## CoCu2 in No. 10, (001) surface, t_film = 6.2 Å
HSEsol results
remark: doubtful: the run may have ended in a false, metastable or unconverged electronic or spin state
total magnetic moment per atom: 0.7 Bohr magnetons per atom

## FeAl2 in Fd-3m, Ga substituting for Al (14-fold site), 1 in 16
DFT-PBEsol results
remark: doubtful
unit-cell edge length a: 10.83 angstrom
avg. dopant–NN distance (14 neighbors): 2.800 angstrom
change in average atomic volume: 0.306 %

## CaMnF5 in No. 15, Cd incorporated on the Ca sublattice, 1 of 4 replaced
PBEsol+DMFT results
remark: not the ground state
largest lasting magnetic moment of any d shell in the paramagnetic regime: 3.919 μ_B
maximum equal-time d-shell moment: 3.967 μ_B

## Ba2LaRuO6 in No. 148, Br incorporated on the O sublattice, 1 of 18 replaced
DFT-r2SCAN results
remark: not the ground state
unit-cell edge length a: 6.250 angstrom
length of lattice vector c: 15.10 angstrom
mean distance between the dopant and the closest atom: 2.556 angstrom
change in average atomic volume: 5.811 %

## Pb2SeTe in No. 129, neutral Pb-on-Se antisite, simulation box of 32 atoms
DFT-r2SCAN results
remark: doubtful: the moment doesn't fit the electron count, so bands are partly filled on this k-mesh
net spin magnetization integrated over the cell: 1.333 μ_B
maximum site-projected spin moment: 0.367 μ_B

## BaRu2Ge2 in No. 70, (100) surface, t_film = 6.3 Å
DFT-PBEsol results
near-Fermi-level density of states (DOS, window half-width ≈ 0.2 eV): 0.867 states/eV per atom

## NaHS in No. 160, (11-20) surface, t_film = 19.9 Å
DFT-r2SCAN results
EA: 1.8 eV

## Co2PtPd in No. 129, (100) surface, t_film = 5.3 Å
DFT-PBEsol results
near-Fermi-level density of states (DOS, window half-width ≈ 0.2 eV): 1.094 states/eV per atom
spin polarization near the Fermi level: -60.00 %
maximum site-projected spin moment: 2.036 μ_B

## TaWSe3Te in No. 44, neutral Se-on-Te antisite, pure-element reservoirs, 24-atom supercell
DFT-HSE06 results
remark: doubtful: it includes the strain energy of another functional's geometry
formation enthalpy: -0.7 eV

## CrPt3 in No. 194
MACE-MPA-0 (machine-learned potential) results
elastic modulus C44: 48.72 GPa
highest Γ-point phonon frequency of the simulation cell: 191.2 1/cm
νH: 0.342
longitudinal acoustic velocity (polycrystalline average): 4.329 km s⁻¹
shear sound speed (polycrystalline): 2.121 km s⁻¹
ΘD (elastic): 288.0 K

## B2 VRu in No. 221
r2SCAN-L results
calculated E_gap: 0.0 eV
experimental value: band gap = 0 eV (CsCl type, a metal, no gap)

## Ti2VC3 in I4/mmm, (100) surface, 7.5 Å film
MGGAC results
near-Fermi-level density of states (DOS, window half-width ≈ 0.2 eV): 0.325 states/eV per atom

## NaInSe2 in R-3m, (11-20) surface, 9.9 Å film
PBE0@PBE results
calculated E_gap: 2.6 eV

## zinc-blende GaP in F-43m, V substituting for Ga, 1 in 27
r2SCAN+rVV10 results
net spin magnetization integrated over the cell: 2 μ_B
maximum site-projected spin moment: 1.738 μ_B

## AgInSe2 in R-3m, Zn substituting for In, 14.3% Zn
DFT-PBEsol results
unit-cell edge length a: 3.915 angstrom
length of lattice vector c: 19.26 angstrom
avg. dopant–NN distance (6 neighbors): 2.681 angstrom
change in average atomic volume: -1.706 %

## HfZrTaSi6 in P2
TM results
near-Fermi-level density of states (DOS, window half-width ≈ 0.4 eV): 0.282 states/eV per atom

## K2AgAuZrTe4 in C222
DFT-PBEsol results
V/N: 32 A^3/atom

## TaNbW2 in No. 123, (110) surface, t_film = 9.1 Å
DFT-PBEsol results
near-Fermi-level density of states (DOS, window half-width ≈ 0.2 eV): 0.839 states/eV per atom

## In7GaPAs7 in No. 1, neutral missing As atom (site 2 of 7), simulation box of 32 atoms
r2SCAN0 results
remark: doubtful: the moment doesn't fit the electron count, so bands are partly filled on this k-mesh
net spin magnetization integrated over the cell: 0.501 μ_B
maximum site-projected spin moment: 0.090 μ_B

## InGa5Al2N8 in No. 111, neutral missing Al atom (site 2 of 2), simulation box of 32 atoms
DFT-HSE06 results
remark: doubtful: the k-mesh, or the interpolation on it, may be too coarse
calculated largest energy gap near the Fermi level: 1.389 eV
calculated electronic gap between occupied and empty levels: 0.000 eV
net spin magnetization integrated over the cell: 1 μ_B
maximum site-projected spin moment: 0.192 μ_B

## TiTa2W8, (001) film, film thickness ~14 Å, plane indexed on the ordered lattice
HSEsol results
work function Φ: 4.0 eV

## SrCuSi3 in No. 107
r2SCAN+D3(BJ)-ATM results
near-Fermi-level density of states (DOS, window half-width ≈ 0.4 eV): 0.205 states/eV per atom

## β-Mg2V2O7, As incorporated on the O sublattice (site 2 of 7), 7.14% As substitution
PBEsol+DMFT results
largest lasting magnetic moment of any d shell in the paramagnetic regime: 0.993 μ_B
maximum equal-time d-shell moment: 1.618 μ_B

## Sr3Rh7Cu2 in No. 12, neutral missing Rh atom (7-fold site), pure-element reservoirs, 36-atom supercell
DFT-r2SCAN results
formation enthalpy: 1.2 eV

## FePt4Ni3 in No. 139
DFT-r2SCAN results
heat of formation: -0.2 eV atom⁻¹

## CaPt2O4 in No. 131
r2SCAN+rVV10 results
near-Fermi-level density of states (DOS, window half-width ≈ 0.4 eV): 0.588 states/eV per atom

## FrLiMgTe2 in No. 119, (100) surface, t_film = 6.9 Å
DFT-r2SCAN results
remark: doubtful: the cells may differ in a second way, such as a distortion that only some of them made, so their differences needn't come from the stated change
valence band maximum below the vacuum level: 4.4 eV

## Zn3Al in No. 123, (110) surface, t_film = 11.8 Å
DFT (LDA) results
calculated E_gap: 0.0 eV

## Mg2Ni4C in No. 141
MACE-MPA-0 (machine-learned potential) results
V/N: 12 A^3/atom

## TaMo2CN2 in No. 187, (11-20) surface, t_film = 8.7 Å
DFT-PBEsol results
near-Fermi-level density of states (DOS, window half-width ≈ 0.2 eV): 0.390 states/eV per atom

## Ti2CSb in R-3m, (11-20) surface, 6.4 Å film
HISS results
remark: doubtful: it includes the strain energy of another functional's geometry
surface energy: 1.7 J m-2

## CoNiSi in No. 62
TM results
near-Fermi-level density of states (DOS, window half-width ≈ 0.4 eV): 0.798 states/eV per atom